## C3 N2 Zr5 [R-3m]
r2SCAN results
electrons per atom (filled shells, Zr 4d): 2.6
band centre from the Fermi level (filled shells, Zr 4d): -3.82 eV
electrons per atom (filled shells, C 2p): 3.3
band centre from the Fermi level (filled shells, C 2p): -3.21 eV
electrons per atom (filled shells, N 2p): 4.2
band centre from the Fermi level (filled shells, N 2p): -4.64 eV

## BaCu3Zn2 [P6/mmm]
r2SCAN results
electrons per atom (filled shells, Ba 5p): 6.0
band centre from the Fermi level (filled shells, Ba 5p): -13.67 eV
electrons per atom (filled shells, Cu 3d): 9.8
band centre from the Fermi level (filled shells, Cu 3d): -3.06 eV
electrons per atom (filled shells, Zn 3d): 10
band centre from the Fermi level (filled shells, Zn 3d): -7.51 eV